- TlBC4N4 [I41/a], (112) surface: r2SCAN+rVV10 surface energy 0.2 J/m2
- ScTiN₂(01-18) [No. 166]: r²SCAN work function 2.5 eV